Computed values

formula, symmetry, case, functional, remark, result
HPb₂PF₁₀, P-1, "Sb_{Pb} center, 1 in 4", MS0, doubtful: it includes the strain energy of another functional's geometry, substitution energy E_sub 2.63 eV
AuAg₅Te₈, I-4, "Va_{Ag}⁰ center (next to 4 Te), 28-atom cell", r2SCAN meta-GGA, -, average outward displacement of the defect's nearest neighbors 0.054 angstrom; max. displacement of host atoms 0.153 angstrom
Mn₂Pd₃Au₆, C2/m, "(100) slab, 8.6 Å film", DFT (PBEsol), -, work function Φ 4.88 eV
La₁₂AgAu₂Zn₆Al₃, C2, -, r2SCAN+SOC, doubtful: it includes the strain energy of another functional's geometry, mixing energy relative to La₄AgZn₂Al and La₄AuZn₂Al in the C2/m structure -1.242 meV per atom
Ta₃W₃Mo₂, Immm, -, PET-OMat-S (machine-learned potential), -, lowest zone-centre optic mode frequency (negative when imaginary) 84.39 cm⁻¹
Ca₂CoC, I-42d, "Ti_{Ca} center, 1 in 12", DFT (PBEsol), -, density of states within about 0.4 eV of the Fermi energy 0.639 states/eV per atom
Sc₂Se₃, Fddd, -, LAK, doubtful: it includes the strain energy of another functional's geometry, formation energy from the elements -1.86 eV atom⁻¹
NaF₃, R-3m, "O_{F} center (4-fold site), 1 in 24", HSE06 hybrid DFT, doubtful: it includes the strain energy of another functional's geometry, substitution energy E_sub 1.88 eV